formula  case  functional  remark  result
aqueous-phase [Si(C2H4NO2)(OH)3]  trigonal bipyramidal, singlet, ligand bound by 1 O on N and 1 carbonyl O, protonated at amide N; ligand, in any protonation state: acetohydroxamate  ωB97M-V/SMD//B3LYP-D4 with no outer waters  -  HOMO level -9.859 eV; lowest virtual orbital energy εL (possibly a diffuse state) 0.724 eV; Gibbs energy of solvation in a continuum solvent -94.9 kJ/mol; μ 9.65 D
amorphous Ga-Zn-O with Ga:Zn = 1:5  Zn atom (neighbours O at 1.98, 2.00, 2.01 and 2.18 Å; nearest metal Zn at 2.71 Å; 3.96 Å from the defect) at interstitial H (charge 0; as H on metal; nearest metals Zn at 1.7 Å, Zn at 1.7 Å, Ga at 2.9 Å, Zn at 3.0 Å and Zn at 3.1 Å)  LAK on r2SCAN geometries  a learned potential made the glass; the structure isn't a minimum in HSE06; this form is never the stable one in HSE06  s-orbital spin population in the atom's PAW sphere -0.002 electrons; p-electron spin moment of the atom within its PAW sphere 0.000 electrons; d-projected spin population within the atomic PAW sphere 0.004 electrons
a-HfO2  reaction Hf-O + NH3 → Hf-NH2 + H-O of one molecule with one Hf-O bond, at the top of the reaction barrier for one typical 2.25 Å bond, first shell of the attacked Hf: 6 O, of the leaving O: 3 Hf at 106° and 140° to the bond  r2SCAN+rVV10  a learned potential made the glass; other bonds change too; the attacked bond doesn't fully break  net Bader charge of the hafnium atom under attack 2.61 e; leaving O Bader charge -1.28 e; net atomic charge of the molecule's N from Bader analysis -1.51 e; net Bader charge on the transferring H 0.54 e
the Rh adatom on Rh-terminated Pnma Rh2Si(100)  ideal cut, lowest-energy termination  DFT (r2SCAN)  not checked against measurements  effective formation energy with chemical potentials set by the stoichiometric bulk crystal at 300 °C 0.49 eV
R3m-structured InGaZnO4 with 4.9×10²⁰ Si atoms per cubic centimeter in place of 4% of its In atoms  Ga and Zn ordered into separate layers, periodic impurities in the neutral charge state, lattice vectors from r2SCAN before doping, SOC off  TASK on r2SCAN geometries  not checked against measurements  EF relative to the CB edge 0.711 eV
w-AlN:La with La at 16.7% of cation sites  (0001) layer biaxially strained by +2%, one Al40La8N48 quasirandom cell, no configurational averaging  r2SCAN+rVV10  -  V/N_cation 24.30 Å3; c/a axial ratio 1.547; mean wurtzite u value 0.3882; σ∥ (mean in-plane stress, tensile positive) 6.5 GPa
4H-SiC  C interstitial (C_i), total magnetization (μB): 2 for q = 0, 1 for q = -1, metastable minimum for q = 0  HISS  from an extrapolated curve; such barriers missed their lab check, and real ones can be far lower  classical hole-capture energy barrier from the crossing of the configuration-coordinate curves, initial charge -1 2.06 eV
chlorine adatom on a free-standing trigonal-prismatic (2H) WSe2 monolayer  -  r2SCAN+rVV10 + SOC  such values missed their lab check  (+/0) defect level above the top of the valence band -0.51 eV; (+/0) defect level below the bottom of the conduction band 1.92 eV; ε(+1/0) − E_vac -5.59 eV; (0/−) defect level above the top of the valence band 0.38 eV; (0/−) defect level below the bottom of the conduction band 1.03 eV; ε(0/-1) − E_vac -4.71 eV